{"formula": "unsupported (101) nanosheet comprising 8 cationic layers of orthorhombic Pca21-ZrO2", "case": "after in-plane cell relaxation, using pre-relaxation areas, no surface passivation, c as polar axis, P+ and P− faces as cut", "xc": "r2SCAN+rVV10", "remark": "not checked against measurements; the film left that phase as it relaxed, and what it became depends on the search", "mean QTAIM charge of the cations in cation plane 1 from the surface at the positive end of the polarization [e]": 2.60, "mean QTAIM charge of the cations in cation plane 2 from the surface at the positive end of the polarization [e]": 2.65, "mean QTAIM charge of the cations in cation plane 3 from the surface at the positive end of the polarization [e]": 2.66, "mean QTAIM charge of the cations in cation plane 4 from the surface at the positive end of the polarization [e]": 2.69, "mean QTAIM charge of the cations in cation plane 5 from the surface at the positive end of the polarization [e]": 2.67, "mean QTAIM charge of the cations in cation plane 6 from the surface at the positive end of the polarization [e]": 2.69}